When the (311) surface plane of silver tantalum telluride (Ag3TaTe4) [P-43m] is calculated with r²SCAN+rVV10 (remark: may be polar), the surface formation energy is 0.55 J/m^2.

When In2AsP [P3m1] (temperature: 300) is calculated with r²SCAN+rVV10, the lattice thermal conductivity along the c axis at room temperature (BTE, r2SCAN) is 33.36 W/m·K.

We ran r²SCAN, for the best-conducting or the mean polarisation on Na3SrNiBi5 [P21/m] (remark: above a zero of ε1 at 3.77 eV that is too damped to count) and found that its energy ħω_pl of the lowest plasma resonance (highest-conductivity or mean polarisation) is 12.45 eV.

We ran r2SCAN on intermetallic Fe4CoNi [P-3m1] and found that its bulk modulus K is 189 GPa.